Computed values

| crystal | symmetry | system | functional | remark | energy difference ΔE with respect to the unstrained lattice [meV atom⁻¹] |
|---|---|---|---|---|---|
| Pd7Al | I4/mmm | -1.6% biaxial strain in the (001) plane | PBEsol | doubtful | 4.161 |